Calculated properties

Compound; Space group; Theory; Remark; Result
FeGa; P6/mmm; HISS; doubtful; "GH 58.68 GPa; modulus of elasticity (Hill average) 145.6 GPa; C11 220.6 GPa; C12 54.67 GPa; C13 19.61 GPa; C33 214.7 GPa"
InGa2Al; Pmmm; SevenNet-l3i5 (machine-learned potential); doubtful: it relaxed to a cell whose proportions differ from the given one's by over 8%; "GH 6.16 GPa; modulus of elasticity (Hill average) 17.73 GPa; νH 0.440; aggregate compressional wave velocity VP 3.194 km s⁻¹; speed of sound (shear waves, polycrystal) 1.044 km s⁻¹; Debye temperature from elastic wave velocities 128.9 K"